DFT results

We ran optB86b-vdW on r²SCAN geometries on interstitial Mn diffusion in WC in P-6m2, hexagonal (remark: not checked against measurements) and found that its migration barrier (within the (001) plane) is 2.88 eV, its upper bound on the migration barrier (in all three dimensions) is 4.25 eV and its solution energy at the highest saddle (against bulk Mn) is 9.32 eV. When the reaction HfCl4 → HfCl3* + Cl* (with further changes of bonds) on NiSi(010) (bare, space group Pnma, shortest axis b) (1.13 nm² periodic slab model) is calculated with rev-vdW-DF2//r²SCAN+rVV10 (remark: r2SCAN+rVV10 missed its lab check on barriers; includes a rearrangement of the surface; the slab has a lower form), the activation barrier (from the adsorbed state) is 0.38 eV. We ran scalar-relativistic LDA on an isolated pair of neutral Mg and Zn atoms (lowest electronic state found, spin-unrestricted) (remark: unlike r2SCAN's) and found that its net number of unpaired spins (1.6 Å apart) is 0.00. When V_O–Se complex near the a-SiO2/a-InGaZnO4 interface, model 2 (1.2 Å into the a-InGaZnO4 from interface 1) is calculated with TASK (remark: one site in one model; shallow levels aren't counted; its depth differs with its charge), the stable charge with the Fermi level at the VBM of amorphous InGaZnO4 is 2 e and the stable charge with the Fermi level at the CBM of amorphous InGaZnO4 is 0.00 e. We ran DFT (PBEsol) on the band of the symmetric Si-H stretch of SiH2 bonded to Ge and Si (one mode per cell) at the reacting site before the step SiH2* → SiH* + H* (bridging neighbouring atoms of two dimers in one row (Si and Ge)) on otherwise uncovered (001) face of silicon in its 2×1 reconstruction (slab model with a cell area of 2.4 nm²) (remark: not checked against measurements) and found that its infrared intensity (per cell, field normal to the surface) is 27 km/mol. When an interstitial N atom in Cu in Fm-3m, cubic (energetically preferred site, N with 6 neighboring Cu, referenced to N2 gas) is calculated with r²SCAN+rVV10 on rescaled r²SCAN geometries (remark: the same calculation in r2SCAN missed its lab check on heats of solution), the solution energy (without zero-point energy) is 1.90 eV and the solution energy (with zero-point energy from r2SCAN) is 1.92 eV. When an In atom (bonded to 6 O; to 5 O without the defect; 3.45 Å from the defect) at an O vacancy holding one H (charge -1; as H on metal; the missing O was bonded to 3 In; nearest metals In at 1.8 Å, In at 1.9 Å, In at 2.2 Å, In at 3.5 Å and In at 3.5 Å) in amorphous In2O3 is calculated with r2SCAN meta-GGA (remark: such values missed their lab check, which had only other elements; a learned potential made the glass; it may ionize in a larger cell; metals trap two of the electrons, and in HSE06 such forms are almost never as stable as charge +1), the quadrupole coupling C_Q of ¹¹⁵In is -228 MHz and the field-gradient asymmetry η is 0.71. We ran PBE0-D3(BJ)//ωB97X-D3(BJ) on the gas-phase dissociative ionization e⁻ + Mo(C2H4)(CO) → Mo(C2H4) + CO⁺ + 2 e⁻ (remark: not checked against measurements; a ground state's spin is unsure) and found that its thermochemical threshold energy at 0 K is 15.33 eV. When Si-doped m-Hf0.5Zr0.5O2 (P21/c), 6.25 cat% Si (Hf15Zr15Si2O64 SQS supercell, one configuration, matched to the polar phase's (111) plane at +2% biaxial strain, own lowest-energy orientation) is calculated with r²SCAN+rVV10, the effective coordination number of O is 3.1 and the mean bond length of O is 2.084 Å. When gaseous ZrCl(NMe2)2⁻ (anion of: chlorobis(dimethylamido)zirconium) is calculated with ωB97M-V//ωB97X-D3(BJ), the ground-state spin multiplicity is 1. When an O atom (neighbours Ga at 1.91 Å (which has 3 O), Zn at 1.95 Å (3 O), Zn at 1.97 Å (4 O), In at 2.35 Å (5 O); 2.85 Å from the defect) at an O vacancy (charge +1; the missing O was bonded to 1 In, 2 Ga and 1 Zn; nearest metals Ga at 1.9 Å, Ga at 2.1 Å, In at 2.3 Å, Zn at 2.5 Å and Ga at 2.9 Å) in underdense amorphous InGaZnO4 of density 4.75 g/cm³ is calculated with HSE06 on r²SCAN geometries (remark: a learned potential made the glass; this form is never the stable one in HSE06), the net s spin on the atom (in its PAW sphere) is 0.011 electrons and the net p spin on the atom (in its PAW sphere) is 0.035 electrons. We ran harmonic transition-state theory on r²SCAN+rVV10//rev-vdW-DF2 on the reaction CH3NH2* → CH3NH* + H* on Mo(110) (remark: the same calculation in rev-vdW-DF2 missed its lab check on barriers) and found that its log10 of the forward rate constant in s⁻¹ (200 °C) is 6.2, its log10 of the forward rate constant in s⁻¹ (300 °C) is 7.3, its log10 of the forward rate constant in s⁻¹ (400 °C) is 8.1, its log10 of the backward rate constant in s⁻¹ (300 °C, per site at unit coverages) is -1.1 and its log10 of the reaction probability per collision from the gas (300 °C) is 0.0. When the gas-phase ligand exchange Cu(dmap)2 + AlH3 → CuH(dmap) + AlH2(dmap) (dmap: 1-dimethylamino-2-propoxide) is calculated with PBE0-D3(BJ)//ωB97X-D3(BJ) (remark: not checked against measurements; the saddle lies below the separated products), the activation enthalpy at 298 K (from separated reactants, doublet path) is -179.7 kJ/mol. When the isolated neutral Rh–Pt diatomic system (ΔE = E_pair − ΣE_atom, lowest electronic state identified) is calculated with scalar-relativistic CCSD(T) (remark: not checked against measurements; lacks spin-orbit coupling, which matters here), the interaction energy (1.8 Å apart) is 2.164 eV, the interaction energy (2 Å apart) is -1.639 eV and the interaction energy (2.2 Å apart) is -2.756 eV. When the aqueous cleavage of the Si-O bond of Si(OH)2-O in the ring Si(OH)2O(SiH2O)3 (a cluster model of SiO2) by HF with H3O⁺ (reactants plus 3 explicit H2O, preformed etchant complex conc. 1 M, associative mechanism) is calculated with ωB97M-V/C-PCM//B3LYP-D4 (remark: this method missed its lab check), the Gibbs energy of the reactant complex relative to the separated reactants (25 °C) is 27.8 kJ/mol, the Gibbs energy of the first transition state relative to the separated reactants (Si-F forms and 3 H transfers, 25 °C) is 76.8 kJ/mol, the Gibbs energy of the intermediate relative to the separated reactants (adduct, 25 °C) is 32.1 kJ/mol, the Gibbs energy of the second transition state relative to the separated reactants (Si-O breaks and 2 H transfers, 25 °C) is 61.9 kJ/mol and the Gibbs energy of the product complex relative to the separated reactants (25 °C) is 21.7 kJ/mol. When the gas-phase dissociation SiH2(PMe3) → SiH2 + PMe3 is calculated with ωB97M-V//ωB97X-D3(BJ) (remark: not checked against measurements), the bond dissociation energy at 0 K is 1.58 eV. We ran a mean-field microkinetic model on r²SCAN+rVV10//rev-vdW-DF2 (worse than guessing on published processes) on thermal atomic layer deposition of Ru on Ru(0001) from Ru3(CO)12 and N2O, with Ru3(CO)12 dosed first (doses: 10 Pa for 2 s then 100 Pa for 10 s, with 5 s purges) (remark: this model missed its lab check; the model has no sink for the precursor's carbon, so any that stays limits growth; self-limited growth) and found that its net Ru growth per cycle (100 °C) is 0.34 atoms/nm². When a C-on-O substitution in HfO2 in Pca21, orthorhombic (charge -1, spin 1/2, on the O site with 4 Hf at a mean 2.18 Å, about C1 symmetry, nucleus: O with 4 Hf at 2.14 to 2.25 Å, 2.52 Å from the atom with the most spin) is calculated with DD-PBE0 on HSE06 geometries (remark: the electron may be partly the host's own), the isotropic ¹⁷O hyperfine coupling a is -28.7 MHz, the axial ¹⁷O hyperfine coupling b (A∥ = a + 2b) is -9.81 MHz, the quadrupole coupling eQVzz/h of ¹⁷O is 1.05 MHz and the net spin on the atom (in its Voronoi cell) is 0.064 electrons. When gaseous OsF5⁻ (quintet, anion of: osmium pentafluoride) is calculated with ωB97X-D3(BJ), the shortest Os-F distance (center to ligand) is 1.903 Å, the longest Os-F distance (center to ligand) is 2.043 Å, the smallest F-Os-F angle is 90 degrees and the largest F-Os-F angle is 170 degrees. When 1,2,4-triazole adsorbed on non-crystalline Si3N4 with 4.3 surface NH2 and 4.3 surface NH per square nanometer (1.16 nm² periodic slab model) is calculated with transition-state theory on optB88-vdW//r²SCAN+rVV10 (remark: not checked against measurements; one patch of a glass that a learned potential made; the slab has a lower form), the Arrhenius activation energy of molecular desorption (250 °C) is 1.03 eV, the log10 of the rate constant of molecular desorption in s⁻¹ (150 °C) is 4.8, the log10 of the rate constant of molecular desorption in s⁻¹ (250 °C) is 7.2, the log10 of the rate constant of molecular desorption in s⁻¹ (350 °C) is 8.8 and the log10 of the rate constant of molecular desorption in s⁻¹ (450 °C) is 9.9. When the SiClF2* → SiF2* + Cl* step on the Si-terminated RhSi(011) slab (MnP prototype, axes b < a < c) is calculated with optB88-vdW//rev-vdW-DF2 (remark: not checked against measurements), the reaction energy (each species adsorbed separately) is -0.46 eV. When a vacancy of Al next to interstitial H in α-Al2O3 in R-3c (charge 0, spin 1, about C1 symmetry, nucleus: O with 4 Al at 1.87 to 2.01 Å, 2.5 Å from the atom with the most spin) is calculated with PBEsol on HSE06 geometries (remark: the ground state is unsure; the sign means little, as η is near 1), the quadrupole coupling eQVzz/h of ¹⁷O is -0.93 MHz. When Cl interstitial in amorphous In-Ga-O (In:Ga = 1:1) (at a site where it rests at charge -1 as a chloride ion, with Cl bonded to In at 2.63 Å, In at 2.67 Å, Ga at 2.70 Å, Fermi level at the conduction band minimum, against ½Cl2) is calculated with HISS (remark: a learned potential made the glass; not checked against measurements; one site in one model), the formation energy (charge -1) is -1.43 eV. We ran CCSD(T)//ωB97X-D3(BJ) on the gas-phase dissociative electron attachment e⁻ + GeMe3Cl → GeMe3 + Cl⁻ (remark: not checked against measurements) and found that its thermochemical threshold energy at 0 K is 0.98 eV. When a Pbcn ZrO2 (111) slab in vacuum (8 cation layers) (indices in the a, b, c = 5.0, 5.6, 5.2 Å setting, adsorbate-free) is calculated with one-shot HSE06 on r²SCAN+rVV10 orbitals and geometries (remark: not checked against measurements; the Pbcn crystal isn't quite a minimum; it may have no barrier to the lower form; only metastable; the k-mesh can miss a band edge), the electron affinity (from the bulk band edge, mean of both faces) is 1.94 eV. We ran r²SCAN ΔSCF on r²SCAN+rVV10 geometries on a surface Co atom (bonded to 9 Co, and to Cl of the adsorbate; 0.1 Å above the adsorbate-free surface's top heavy atom; one of 3 alike) beside reacted HCl (split into Cl (on Co) and H (on Co)) on clean Co(0001) (adsorbed at a surface density of 1.19 × 10¹⁴ per cm²) (remark: its calibration, in a metal, may not carry over; other products may be lower; about the mean of a spin-split line) and found that its core-level Co 2p3/2 binding energy (from the Fermi level, calibrated to one measured line) is 778.28 eV. We ran HSE06 (partly with r²SCAN force constants) + T-matrix and Boltzmann transport on a Co-on-Mg substitution in MgO (charge state +1, free-carrier scattering neglected, defect concentration 1 × 10²⁰ cm⁻³) (remark: the same calculation in r2SCAN missed its lab check on dopants that give free carriers; the defect's scattering is probably a little low) and found that its lattice thermal conductivity at 300 K (free paths limited by boundaries to 20 nm) is 18.0 W/(m K), its lattice thermal conductivity at 300 K (free paths limited by boundaries to 100 nm) is 28.8 W/(m K) and its lattice thermal conductivity at 300 K (free paths limited by boundaries to 1000 nm) is 39.0 W/(m K). When a shorted capacitor of polar (Pca21) Hf0.5Zr0.5O2 (001) between W(110) electrodes (8 cation planes thick, ordered alloy, bcc W strained to fit the film, abrupt single-domain model, polarization counted from cubic fluorite, with 1 O added for each outermost cation at its top interface, polarized away from the top interface) is calculated with PBEsol on r²SCAN+rVV10 geometries (remark: the same calculation in HSE06 missed its lab check), the electron barrier (interface that the polarization points away from) is 1.81 eV, the electron barrier (interface that the polarization points toward) is 1.63 eV, the hole barrier (interface that the polarization points away from) is 2.24 eV and the hole barrier (interface that the polarization points toward) is 2.42 eV. When the band of the antisymmetric C-H stretch of CH3 bonded to N (the 2nd highest in wavenumber of 3 such; one mode per cell) at the reacting site after the step O-H* + O-Hf(C5H5)(NMe2)2* → (O)2Hf(C5H5)(NMe2)* + HNMe2 (earlier: HfCp(NMe2)3 binds at O-H and loses NMe2 as HNMe2) on a-SiO2 with 4.1 surface OH sites per nm² (slab model with a cell area of 1.5 nm²) is calculated with rev-vdW-DF2 (remark: one small patch, and a learned potential made the glass; the product may have lower forms), the mean length of the stretching bonds is 1.104 Å. We ran harmonic transition-state theory on optB88-vdW//rev-vdW-DF2 on the reaction Al(CH3CH(CH2)CH3)Cl2* → AlCl2* + CH3CH(CH2)CH3* on Al/Sc-terminated Al3Sc(111) (remark: the same calculation in rev-vdW-DF2 missed its lab check on barriers) and found that its log10 of the forward rate constant in s⁻¹ (200 °C) is 3.3, its log10 of the forward rate constant in s⁻¹ (300 °C) is 4.9, its log10 of the forward rate constant in s⁻¹ (400 °C) is 6.1, its log10 of the backward rate constant in s⁻¹ (300 °C, per site at unit coverages) is 7.6 and its log10 of the reaction probability per collision from the gas (300 °C) is 0.0. When gaseous Ta(OEt)2⁺ (singlet, cation of: diethoxotantalum) is calculated with ωB97X-D3(BJ) (remark: a ground state's spin is unsure), the Hirshfeld charge on the Ta atom is 0.85 e and the Hirshfeld charge on each ethoxo ligand is 0.08 e. We ran HSE06 on r²SCAN geometries on an O atom (bonded to 1 In, 1 Ga and 1 Zn at 1.83 to 2.09 Å) (the higher in coupling of 2 such) in amorphous In-Ga-Zn oxide (In:Ga:Zn = 1:3:6) (defect-free, quenched sample 4) (remark: such values missed their lab check; a learned potential made the glass) and found that its quadrupole coupling C_Q of ¹⁷O is 5.60 MHz.